First-principles data

At the MACE-MPA-0+D3(BJ) (machine-learned potential) level, CClF3 in Cmc21 (at 8 GPa) shows a volume of 12.2 Å³/atom. According to GFN1-xTB (tight binding), GeSi₁₀C in P3m1 (-2% biaxial strain in the (0001) plane) has a computed band gap of 0.00 eV.